DFT results

| Crystal | Symmetry | Case | Theory | Remark | Result |
|---|---|---|---|---|---|
| GaAlSb2 | P-4m2 | Li on Al's site, an ordered alloy | hybrid DFT (HSE06) | a further charge may be stable | highest stable charge 0.00 e; lowest stable charge -2 e |
| InAlP2 | P-4m2, no. 115 | Ta_In defect | hybrid DFT (HSE06) | - | highest stable charge 2 e |
| Aurivillius-phase strontium bismuth tantalate | Cmc21, no. 36 | Li_Sr defect | r2SCAN with HSE06 band edges | this method missed its lab check | highest stable charge 1 e; lowest stable charge -1 e |
| hafnium silicate | I41/amd, no. 141 | Ba_Si defect | hybrid DFT (HSE06) | - | highest stable charge 3 e; lowest stable charge -2 e |
| monoclinic arsenic triselenide | - | Mn_i defect | DD-RSH-CAM | a lower state may be missing; a further charge may be stable; this method missed its lab check | highest stable charge 2 e |
| Ge4Se3S | P-1, no. 2 | I_Se defect, an ordered alloy, on the 2i site with 3 Ge neighbours at a mean 2.57 Å | DD-RSH-CAM | a charge may not be stable; a further charge may be stable; this method missed its lab check | highest stable charge 1 e; lowest stable charge -1 e |
| Zn4SeS3 | P-43m | interstitial Cr, an ordered alloy | r2SCAN with HSE06 band edges | a lower state may be missing; a charge may not be stable | highest stable charge 3 e |
| GaAl3P4 | P-43m, no. 215 | Be_Ga defect, an ordered alloy | hybrid DFT (HSE06) | not checked against measurements | highest stable charge 0.00 e; lowest stable charge -1 e |